With SCAN, we obtain for a neutral H interstitial in alpha-cristobalite SiO2 in P41212 (24-atom cell, Si-rich) (remark: doubtful: it includes the strain energy of another functional's geometry) a defect formation energy of 2.31 eV.
With PET-OMat-S+D3(BJ) (machine-learned potential), we obtain for a neutral Ti-on-Hf antisite in TiHfO4 in Pmma (24-atom cell, from the pure elements) a defect formation energy of 1.10 eV.
With PET-MAD-S 1.6 (machine-learned potential), we obtain for neutral H in an interstitial position (H$_{\mathrm{i}}$) in AsGa$_{3}$Sb$_{2}$ in P3m1 (24-atom cell, μ$_{i}$ = μ$_{i}$(pure element)) a defect formation energy of 1.13 eV.
Calculations on a neutral Cu-on-Se antisite in CuZn2InSe4 in I-42m (32-atom cell, from the pure elements) with DFT-PBE (remark: doubtful: it includes the strain energy of another functional's geometry) yield a defect formation energy of 3.58 eV.
Calculations on neutral interstitial In (In$_{\mathrm{i}}$) in Al$_{2}$GaInP$_{4}$ in Pm (32-atom cell, μ$_{i}$ = μ$_{i}$(pure element)) with DFT-PBE (remark: doubtful: it includes the strain energy of another functional's geometry) yield a defect formation energy of 3.45 eV.
With DFT-PBE, we obtain for a neutral Al-on-Ge antisite in Ti4AlGeC2 in P-6m2 (under -1.2% of biaxial strain in the (0001) plane (on the ordered crystal's own axes), 32-atom cell, from the pure elements) a defect formation energy of 0.35 eV.
With PBE+D3(BJ), we obtain for neutral Si on the C site (Si$_{\mathrm{C}}$) (site 3 of 3) in C$_{3}$Ge$_{2}$Si in Cm (36-atom cell, μ$_{i}$ = μ$_{i}$(pure element)) (remark: doubtful: it includes the strain energy of another functional's geometry) a defect formation energy of 0.89 eV.
Calculations on a neutral N vacancy (next to 3 In and 3 Sc) in ScInAlN3 in P3m1 (24-atom cell, from the pure elements) with PET-OMat-S+D3(BJ) (machine-learned potential) yield a defect formation energy of 2.72 eV.
With DFT (LDA), we obtain for a neutral Cu vacancy in CuGaGe2O6 in R3 (40-atom cell, from the pure elements) a defect formation energy of -0.53 eV.
With DFT-r2SCAN, we obtain for neutral interstitial S (S$_{\mathrm{i}}$) in daubréelite (Cr$_{2}$FeS$_{4}$) (28-atom cell, μ$_{i}$ = μ$_{i}$(pure element)) a defect formation energy of 1.95 eV.
Calculations on a neutral C interstitial in TiSiC2 in P3m1 (36-atom cell, from the pure elements) with MACE-MPA-0 (machine-learned potential) yield a defect formation energy of 1.26 eV.
Calculations on neutral Ag on the Cu site (Ag$_{\mathrm{Cu}}$) in AgBi$_{2}$CuLi$_{4}$ in R3m (32-atom cell, μ$_{i}$ = μ$_{i}$(pure element)) with vdW-DF2 (remark: doubtful: it includes the strain energy of another functional's geometry) yield a defect formation energy of 0.01 eV.